r2SCAN+rVV10 gives monoclinic PtSeS (C2/m, #12) an average on-site force constant of Pt of 329 N/m, an average on-site force constant of Se of 158 N/m and an average on-site force constant of S of 174 N/m.
DFT (r2SCAN) gives triclinic Cu2Mg7O9 (P-1, #2) an average on-site force constant of Cu of 186 N/m, an average on-site force constant of Mg of 186 N/m and an average on-site force constant of O of 188 N/m.